{"compound": "a shorted capacitor of polar (Pca21) ZrO2 (001) between W(110) electrodes", "system": "8 cation planes thick, bcc W strained to fit the film, abrupt single-domain model, polarization counted from cubic fluorite, with 1/2 O removed and 1/2 F added for each outermost cation at its top interface, polarized toward the top interface", "method": "r²SCAN+rVV10", "remark": "not checked against measurements; includes any change in the interface's reconstruction", "energy change from the stoichiometric interface (relative to O2 and F2 at 0 K, uncorrected) [eV per O replaced]": 0.18}